Calculated properties

We ran r²SCAN on Li4ZnN2 (R-3m) and found that its calculated band gap is 1.44 eV.